PBEsol+D3(BJ) gives a (100)-oriented BaAg$_2$Ge$_2$ surface [I4/mmm, #139] (4.6 Å thick) a density of states N(E) averaged over approximately E$_F$ ± 0.2 eV of 0.696 states/eV per atom.